DFT results

At the PBEsol level, the scandium digermanide (150) surface in Cmcm shows an electron work function of 4.19 eV.
According to r2SCAN, the Sc2Pt (101) surface in Pnma has a surface energy σ of 1.48 J/m2.